rev-vdW-DF2 run on H₂ adsorbed on a (321) molybdenum surface already carrying 2.4 acetylacetonate groups per square nanometer, 1.67 nm² cell, acac: acetylacetonate (remark: it may split as it lands) finished: d_min(H–Mo), adsorbate H to surface Mo = 1.91 angstrom, adsorbate H–H bond length = 0.87 angstrom